Simulation summary

crystal; space group; theory; remark; energy of mixing from SbNO and AsNO in the Cc structure [meV/atom]
triclinic SbAs3N4O4; P1; DFT (LDA); doubtful: it includes the strain energy of another functional's geometry; -0.029